HSE06+D3(BJ) run on O dangling bond (backed by two Hf) near the interface of amorphous HfO2 on monolayer WS2, in the amorphous HfO2, 1.2 Å away from interface 1 (remark: one site in one model; one charge is only metastable; the glass itself may hold the carrier; this method missed its lab check) finished: ε(+1/-1) − E_VBM (monolayer WS2) = -0.15 eV, transition level below conduction band of monolayer WS2 (+1/-1) = 2.22 eV, +1/-1 CTL referenced to the VBM of amorphous HfO2 = 1.11 eV, CTL (+1/-1) depth below the a-HfO2 CBM = 4.44 eV, ε(0/-1) − E_VBM (monolayer WS2) = -0.38 eV, transition level below conduction band of monolayer WS2 (0/-1) = 2.45 eV